compound, space group, system, theory, remark, magnetic moment per atom [μB/atom], experiment
MnCr2S4, P-1, -, hybrid DFT (HSE06), doubtful, 0.00, "MnCr2S4 (spinel, Fd-3m): saturation moment per atom = 0.186 μB (low temperature, canted Mn sublattice)"
Ca2FeAgO6, R-3, on the lattice of Sr2FeAgO6, DFT-PBEsol, -, 0.34, -
NaRhF6, R-3, -, BLYP, -, 0.25, -
MgSc3Mn2, P4/mmm, -, hybrid DFT (HSE06), doubtful: it relaxed to a cell whose proportions differ from the given one's by over 8%, 1.21, -
ZrTiVS6, Cm, on the lattice of ZrTiSnS6, rVV10, -, 0.11, -
FeNi3, P4/mmm, on the lattice of FePt3, rVV10, -, 0.17, "unstrained FeNi3 (Cu3Au type, Pm-3m): saturation moment per atom = 1.2 μB (0 K, ordered state)"
ErFe2Si2, I4/mmm, +1% biaxial strain in the (001) plane, PBEsol+SOC, -, 0.60, -
Hf2ZrTa3Fe6, Cmmm, -, DFT (r2SCAN), -, 0.30, -